Simulation summary

- SiC (No. 186), PKA on the C sublattice, 4H polytype, PKA on one of the inequivalent sites with 4 Si nearest neighbors, 192-atom supercell at 0 K, recoil away from a bonded neighbor about 3° off that bond axis, 68° from the closest bond direction, 112° from the c axis, impact parameter 1.6 Å with the Si atom 3.2 Å ahead, single trajectory at a PKA energy of 22.6 eV: r2SCAN molecular dynamics number of vacant C sites left 1, number of vacant Si sites left 0.00, number of atoms left out of place (interstitial, shifted or on another element's site) 2, number of atoms that took a like atom's site 0.00, final distance of the struck atom from its site 5.9 Å